DFT results

When TiS (titanium monosulfide) (P6$_3$/mmc) is calculated with HSE, the calculated band gap is 0.00 eV.

We ran r²SCAN on LiCoIrSi (P3m1) (3 + 3 superlattice) and found that its calculated band gap is 0.00 eV.

When a freestanding sheet of BSe (boron monoselenide) (two layers, turned 180°, Se over a hollow) is calculated with rVV10, the calculated band gap is 2.23 eV.

We ran MVS on InZrHfMg (Pmma) (1 + 1 superlattice) and found that its calculated band gap is 0.00 eV.

We ran HSE06+D3(BJ) on a freestanding sheet of BiHfTe (two layers, turned 180°, Te over Hf) and found that its calculated band gap is 0.00 eV.

When InZr$_2$Mg (P4/mmm) is calculated with HISS, the calculated band gap is 0.00 eV.

We ran HSE06+D3(BJ) on ZrSnS4 (C2/m) and found that its calculated band gap is 0.86 eV.

We ran HSE on B2 MnNi and found that its calculated band gap is 0.00 eV. Measurements on MnNi (L1_0, P4/mmm) find a band gap of 0 eV (a metal, no gap).